Calculations on a Ga atom (bonded to 4 O at 1.79 to 1.89 Å) in amorphous In-Ga-O with In:Ga = 1:5 (pristine, quenched model 4) with HSE06 on r2SCAN geometries (remark: such values missed their lab check; a learned potential made the glass) yield a ⁷¹Ga quadrupole coupling constant (C_Q) of 19.5 MHz.
With HSE06 on r2SCAN geometries, we obtain for a Ga atom (neighbours O at 1.75, 1.78 and 1.80 Å; nearest metal Zn at 3.12 Å; 2.46 Å from the defect) at an O vacancy (charge +2; the missing O was bonded to 1 Ga and 2 Zn; nearest metals Zn at 2.1 Å, Zn at 2.1 Å, Ga at 2.5 Å, Zn at 2.9 Å and Zn at 3.3 Å) in amorphous Ga-Zn oxide (Ga:Zn = 1:2) (remark: such values missed their lab check; a learned potential made the glass; includes a lasting rearrangement of the glass) a ⁷¹Ga quadrupole coupling constant (C_Q) of 67.1 MHz and an asymmetry ηQ of the quadrupole coupling tensor of 0.26.
Calculations on a Ga atom (bonded to 4 O; 3.58 Å from the defect) at an O vacancy holding one H (charge +1; as H on metal; the missing O was bonded to 2 In and 1 Zn; nearest metals In at 2.0 Å, Zn at 2.1 Å, In at 2.1 Å, Zn at 2.9 Å and Ga at 3.6 Å) in amorphous oxide with a metal composition of In:Ga:Zn = 2:1:2 with HSE06 on r2SCAN geometries (remark: such values missed their lab check; a learned potential made the glass) yield a ⁷¹Ga quadrupole coupling constant (C_Q) of 22.1 MHz.
With DFT-r2SCAN, we obtain for a Ga atom (bonded to 4 O at 1.88 to 1.90 Å) in amorphous oxide with a metal composition of In:Ga:Zn = 3:2:1 (pristine, quenched model 5) (remark: such values missed their lab check; a learned potential made the glass) a ⁷¹Ga quadrupole coupling constant (C_Q) of 12.5 MHz and an asymmetry ηQ of the quadrupole coupling tensor of 0.78.